Simulation summary

r²SCAN run on MgO (R-3m, #166), at 300 K finished: median free path (heat carriers) = 13 nm, median speed (heat carriers) = 4.9 km/s, median lifetime (heat carriers) = 2.6 ps
r²SCAN run on Th3P4 (I-43d, #220), at 300 K finished: median free path (heat carriers) = 37 nm, median speed (heat carriers) = 2.2 km/s, median lifetime (heat carriers) = 19 ps
r2SCAN+U run on InGaCrF6 (C2), at 300 K finished: median free path (heat carriers) = 2.0 nm, median speed (heat carriers) = 1.5 km/s, median lifetime (heat carriers) = 1.7 ps
r2SCAN+rVV10 run on Ba5P2O2 (Ima2, #46), at 300 K finished: median free path (heat carriers) = 4.0 nm, median speed (heat carriers) = 1.6 km/s, median lifetime (heat carriers) = 3.1 ps
r²SCAN run on SrScRuO6 (P312), at 300 K finished: median free path (heat carriers) = 13 nm, median speed (heat carriers) = 2.5 km/s, median lifetime (heat carriers) = 4.6 ps
r2SCAN+rVV10 run on K2Bi8Se13 (C2/m), at 300 K finished: median free path (heat carriers) = 25 nm, median speed (heat carriers) = 1.4 km/s, median lifetime (heat carriers) = 16 ps
r²SCAN run on RuSi4P4 (P1, #1), at 600 K finished: median free path (heat carriers) = 88 nm, median speed (heat carriers) = 4.4 km/s, median lifetime (heat carriers) = 19 ps
r2SCAN+U run on AlWO4 (Cmmm, #65), at 600 K finished: median free path (heat carriers) = 22 nm, median speed (heat carriers) = 4.0 km/s, median lifetime (heat carriers) = 5.0 ps